[rVV10] Al2Au2SeTe3 (space group P3m1): DOS near EF (about ±0.2 eV) = 0.759 states/eV per atom
[r2SCAN meta-GGA] Nb3TaC2As2 (space group P3m1), keeping the TaNb3C2P2 lattice: frequency of the lowest Γ-point optical mode (negative values denote imaginary frequencies) = 114.7 cm^-1
[r2SCAN meta-GGA] Ca3N2 (space group P-3m1): unit-cell edge length a = 3.881 Å, lattice constant c = 6.565 Å, mass density = 2.875 g/cc, avg. NN distance rNN = 2.417 Å; vs experiment: Ca3N2 (cubic, Ia-3): density = 2.67 g/cm³ (298 K)
[DFT-LDA] Cd3ZnSeTe3 (space group Pmm2) (remark: without LO-TO splitting): highest-frequency Γ mode without LO–TO splitting = 192 cm^-1
[PET-OMAD-S (machine-learned potential)] Ga2In5As7 (space group I-4m2): frequency of the lowest Γ-point optical mode (negative values denote imaginary frequencies) = 34.69 cm^-1
[r2SCAN meta-GGA] Pt2PbSrBa2O6 (space group Cm): average bond length from Sr to its 7 closest atoms = 2.627 Å, average bond length from Pb to its 7 closest atoms = 2.664 Å
[TM] Al3P2As (space group P63mc), keeping the Ga3P2As lattice: calculated Eg^dir = 2.301 eV
[r2SCAN+rVV10] BiLuO2I2 (space group P4mm): average volume per atom = 23.7 A^3/atom
[r2SCAN meta-GGA] SnGaAu2Sr (space group Imm2): frequency of the lowest Γ-point optical mode (negative values denote imaginary frequencies) = 38.42 cm^-1
[DFT (PBEsol)] GaZnTiTa (space group I-4m2), keeping the ZrTiZnGa lattice: ρab (phonon-limited, 300 K) = 19.93 μΩ-cm, ρph(300 K) along c = 62.38 μΩ-cm, electron-phonon mass enhancement parameter λ = 0.421, electron mean free path (EMFP) at 300 K = 5.454 nm
[HSE06 hybrid DFT] V3B4 (space group Immm), +2% uniaxial strain along [100]: calculated energy band gap = 0.00 eV
[HSE06 hybrid DFT] InAlB2Sb3P (space group Pmm2): average volume per atom = 22.3 A^3/atom
[HSE06 hybrid DFT] Hf2N2O (space group I4/mmm): calculated energy band gap = 3.04 eV
[PET-OMAD-S (machine-learned potential)] Ba3Al2 (space group P-3m1) (remark: doubtful: the cell is unstable against strain in DFT): c11 = 12.39 GPa, c12 = 29.39 GPa, c13 = 7.73 GPa, c33 = 36.00 GPa, c44 = 7.43 GPa
[r2SCAN meta-GGA] Al3Pd2Y (space group P6/mmm), -1.5% (10-10) biaxial strain (remark: without LO-TO splitting): highest-frequency Γ mode without LO–TO splitting = 467 cm^-1
[DFT-LDA] Al3InSb4 (space group I-42m): calculated energy band gap = 0.78 eV
[MACE-MPA-0 (machine-learned potential)] Ga3Mg (space group Pm-3m): average volume per atom = 18.7 A^3/atom
[DFT (PBEsol)] LaGeAl (space group P-6m2): mass density = 5.785 g/cc, avg. NN distance rNN = 2.743 Å, unit-cell edge length a = 4.286 Å, lattice constant c = 4.303 Å, average of the 3 shortest interatomic distances from the Ge site = 2.475 Å
[AM05] BeCd4Se2Te3 (space group Cm) (remark: doubtful: it includes the strain energy of another functional's geometry): formation energy = -0.45 eV/atom
[SevenNet-l3i5 (machine-learned potential)] SnZn2AuLa (space group I4mm): average volume per atom = 22.8 A^3/atom
[mBJ] AgZnAsO4 (space group I-4) (remark: doubtful): directionally averaged hole effective mass (harmonic mean) = 3.362 m_0
[PET-MAD-S 1.6 (machine-learned potential)] Al2In4AsSb5 (space group P3m1): frequency of the lowest Γ-point optical mode (negative values denote imaginary frequencies) = 24.44 cm^-1
[r2SCAN+D3(BJ)] Sn3SSe3Te2 (space group P3m1): formation energy = -0.32 eV/atom
[HSE06 hybrid DFT] SnCsH (space group Ama2): frequency of the lowest Γ-point optical mode (negative values denote imaginary frequencies) = 32.88 cm^-1
[DFT (PBEsol)] Hf2CS (space group R3m): frequency of the lowest Γ-point optical mode (negative values denote imaginary frequencies) = 140.8 cm^-1
[DFT (PBEsol)] Ta2AlC MAX phase (space group P63/mmc), +2.4% biaxial strain in the (10-10) plane, other dimensions held: DOS near EF (about ±0.2 eV) = 0.364 states/eV per atom, strain energy per atom = 23.35 meV atom⁻¹, average in-plane stress (tensile positive) = 10.24 GPa
[PET-OMat-S (machine-learned potential)] MgScInSi (space group Pmmm) (remark: without LO-TO splitting): highest-frequency Γ mode without LO–TO splitting = 284 cm^-1
[EAM (force field)] Cu5Ag (space group P4/mmm), ε_[110] = -0.75%, uniaxial: average volume per atom = 12.8 A^3/atom
[HISS] GeCu2O4 (space group Fddd): frequency of the lowest Γ-point optical mode (negative values denote imaginary frequencies) = 122.0 cm^-1
[DFT (PBEsol)] SnCa2SrO (space group P4/mmm): frequency of the lowest Γ-point optical mode (negative values denote imaginary frequencies) = 91.87 cm^-1
[DFT-LDA] InScAlN3 (space group C2/m) (remark: doubtful: it includes the strain energy of another functional's geometry): formation energy = -1.41 eV/atom
[r2SCAN meta-GGA] Al5AsSb4 (space group I-4): frequency of the lowest Γ-point optical mode (negative values denote imaginary frequencies) = 87.75 cm^-1, κl,avg (300 K) = 39.98 W/m-K, phonon thermal conductivity perpendicular to the c-axis at 300 K = 39.91 W/m-K, c-axis κ_lat at 300 K = 40.13 W/m-K, mean phonon thermal conductivity κph at 300 K, excluding phonon-isotope scattering = 41.03 W/m-K